{"formula": "thermal ALD of NiAl on Al/Ni-terminated NiAl(110) from Ni(tmeda)Cl2, then Al(C2H5)3", "case": "doses: 10 Pa for 2 s then 100 Pa for 10 s, with 5 s purges, tmeda: tetramethylethylenediamine", "xc": "a mean-field microkinetic model on RPBE//rev-vdW-DF2 (worse than guessing on published processes)", "remark": "this model missed its lab check; the model has no sink for the precursor's carbon, so any that stays limits growth; the precursor may be bound too weakly, as this method favours another spin; no growth of NiAl, with solid C favoured; that may be false, as this functional puts deposition too far uphill; not yet steady", "net Al growth per cycle (300 °C) [atoms/nm²]": 0.00, "net Ni growth per cycle (300 °C) [atoms/nm²]": 0.0078, "net Al growth per cycle (400 °C) [atoms/nm²]": 0.00, "net Ni growth per cycle (400 °C) [atoms/nm²]": 0.019}
{"formula": "thermal ALD of CuAl2 on Al-terminated θ-CuAl2(001) from [CuCl]3, then AlH3(N(CH3)3)", "case": "doses: 10 Pa for 2 s then 100 Pa for 10 s, with 5 s purges", "xc": "a mean-field microkinetic model on optB88-vdW//rev-vdW-DF2 (worse than guessing on published processes)", "remark": "this model missed its lab check; growth from the precursor alone may be false; some by-products' volatility is assumed; saturation is unsure, as dense layers rebuild the surface; unlimited, CVD-like growth from an endless supply of gas, off the film's composition; the amount may depend on the film's assumed reach; the co-reactant alone keeps depositing its own metal", "net Al growth per cycle (200 °C) [atoms/nm²]": 1.1e+06, "net Cu growth per cycle (200 °C) [atoms/nm²]": 90, "net Al growth per cycle (300 °C) [atoms/nm²]": 9.8e+06, "net Cu growth per cycle (300 °C) [atoms/nm²]": 90}
{"formula": "thermal ALD of RuAl on Al-terminated RuAl(100) from Ru(EtCp)2, then Al(CH3)3, then H2", "case": "doses: 10 Pa for 2 s then 100 Pa for 10 s then 100 Pa for 10 s, with 5 s purges", "xc": "a mean-field microkinetic model on rev-vdW-DF2 (worse than guessing on published processes)", "remark": "this model missed its lab check; depends on steps whose barriers are unknown; the model has no sink for the precursor's carbon, so any that stays limits growth; no growth of RuAl, with solid C favoured; that may be false, as this functional puts deposition too far uphill; not yet steady", "net Al growth per cycle (200 °C) [atoms/nm²]": 0.0092, "net Ru growth per cycle (200 °C) [atoms/nm²]": 0.00, "net Al growth per cycle (300 °C) [atoms/nm²]": 0.024, "net Ru growth per cycle (300 °C) [atoms/nm²]": 0.00}
{"formula": "TiF4/purge/Al(C2H5)3/purge thermal ALD cycle for TiAl on γ-TiAl(110) (Al-terminated)", "case": "doses: 10 Pa for 2 s then 100 Pa for 10 s, with 5 s purges", "xc": "a mean-field microkinetic model on optB88-vdW//rev-vdW-DF2 (worse than guessing on published processes)", "remark": "this model missed its lab check; saturation is unsure, as dense layers rebuild the surface; growth, off the film's composition, with solid C favoured; the amount may depend on the film's assumed reach; the co-reactant alone keeps depositing its own metal; the outcome rests on a by-product's vapour pressure, which is very unsure", "net Al growth per cycle (400 °C) [atoms/nm²]": 33, "net Ti growth per cycle (400 °C) [atoms/nm²]": 5.5}